TaRbCs2Se8 (#121); LDA; effective mass of electrons: 0.62 m₀